First-principles data

- a-InGaZnO4, Zn atom (bonded to 4 O; 2.96 Å from the defect) at an O vacancy holding two H (charge 0; as two H on metals; the missing O was bonded to 1 In and 2 Ga; nearest metals Ga at 2.0 Å, Ga at 2.0 Å, In at 2.4 Å, Zn at 2.9 Å and Zn at 3.0 Å): r²SCAN (remark: not checked against measurements; a learned potential made the glass; with the core hole its sign may differ) initial-state contribution to the Zn 1s binding energy shift from the average over Zn atoms in the defect-free film 0.10 eV, defect-induced initial-state shift in the Zn 1s binding energy of the same atom 0.04 eV